Simulation summary

At the PBE level, the (001) facet of MnFe2CoNi2 (space group P2/m) (18.3-Å-thick slab) shows a density of states within about 0.2 eV of the Fermi energy of 0.679 states/eV per atom, a degree of spin polarisation around EF of -39.22 % and a highest spin magnetic moment among all atomic sites of 3.219 μB.
According to PBEsol, the (001) facet of C49 TiSi2 (space group Cmcm) (7.2-Å-thick slab) has a density of states within about 0.2 eV of the Fermi energy of 0.458 states/eV per atom.
At the PBE level, the (100) facet of TiNiSi (space group P4/nmm) (9.0-Å-thick slab) shows a density of states within about 0.2 eV of the Fermi energy of 0.938 states/eV per atom.
At the PBEsol level, the (11-20) facet of CoFe (space group P-6m2) (7.5-Å-thick slab) (remark: not the ground state) shows a density of states within about 0.2 eV of the Fermi energy of 0.951 states/eV per atom and a highest spin magnetic moment among all atomic sites of 2.950 μB.
At the r2SCAN level, TiIrSi2 (space group Pmc21) shows a density of states within about 0.2 eV of the Fermi energy of 0.570 states/eV per atom.
At the PBEsol level, the (0001) facet of CrSn2 (space group P6422) (9.9-Å-thick slab) shows a density of states within about 0.2 eV of the Fermi energy of 0.802 states/eV per atom, a degree of spin polarisation around EF of 1.25 % and a highest spin magnetic moment among all atomic sites of 3.367 μB.
According to PBE, the (10-10) surface of GaAl (space group R-3m) (10.0 Å film) (remark: doubtful) has a density of states within about 0.2 eV of the Fermi energy of 0.393 states/eV per atom.
According to PBEsol, Si2GeSn (space group R3m) (remark: doubtful) has a density of states within about 0.2 eV of the Fermi energy of 0.070 states/eV per atom.
At the PBEsol level, the (100) facet of CaNi2P2 (space group I4/mmm) (7.7-Å-thick slab) shows a density of states within about 0.2 eV of the Fermi energy of 0.498 states/eV per atom.
At the PBEsol level, the (110) facet of MoB4 (space group Immm) (5.1-Å-thick slab) shows a density of states within about 0.2 eV of the Fermi energy of 0.395 states/eV per atom.
At the PBE level, Sc2BC2 (space group I4/mmm) shows a density of states within about 0.2 eV of the Fermi energy of 0.378 states/eV per atom.
According to optB88-vdW, the (100) facet of Ir2B3 (space group C2/m) (5.2-Å-thick slab) has a density of states within about 0.2 eV of the Fermi energy of 0.287 states/eV per atom.
At the PBE+D3(BJ) level, a 2D sheet of Y2C2IBr (space group Cm) (layer number N = 1) shows a density of states within about 0.2 eV of the Fermi energy of 0.281 states/eV per atom.
According to AM05, SrCo2As2 (space group I4/mmm) has a density of states within about 0.2 eV of the Fermi energy of 0.739 states/eV per atom, a degree of spin polarisation around EF of 24.05 % and a highest spin magnetic moment among all atomic sites of 0.457 μB.
According to BLYP, a (0001) film of Ru (about 11 Å thick, with Pt for the outermost Ru) has a density of states within about 0.2 eV of the Fermi energy of 0.868 states/eV per atom.
At the r2SCAN level, the (001) surface of rutile VO2 (space group P42/mnm) (5.7 Å film) shows a density of states within about 0.2 eV of the Fermi energy of 0.392 states/eV per atom, a degree of spin polarisation around EF of 100 % and a highest spin magnetic moment among all atomic sites of 1.165 μB.